orthorhombic IrPS in No. 29 by HSE => computed least direct gap 3.35 eV
cubic RbBiF6 in No. 225 by HSE => computed least direct gap 5.92 eV, density 3.04 g/cm³, energy above competing phases -159 meV/atom
rhombohedral K4VSb3O12 in No. 166 by HSE => computed least direct gap 3.32 eV
1T-PtS2 in P-3m1 by HSE => computed least direct gap 1.62 eV
monoclinic Li5FeN3 in No. 9 by HSE => computed least direct gap 1.12 eV
monoclinic ordered Mg0.75Zn0.25Se in No. 8 by HSEsol => computed least direct gap 3.07 eV, density 3.78 g/cm³, energy above competing phases 31 meV/atom
monoclinic K2S2O7 in No. 5 by HSE => computed least direct gap 7.22 eV
monoclinic Mn5Ga2Cl12 in No. 6 by r²SCAN+U+rVV10 => computed least direct gap 2.48 eV
monoclinic Si2P2S in No. 9 by HSEsol => computed least direct gap 2.21 eV, density 2.57 g/cm³
orthorhombic CsBiOF2 in No. 62 by HSE => computed least direct gap 4.60 eV
trigonal CsBeCl3 in No. 144 by r²SCAN+rVV10 => computed least direct gap 6.13 eV
tetragonal Ba2PdO2 in No. 139 by HSE => computed least direct gap 1.32 eV, density 6.78 g/cm³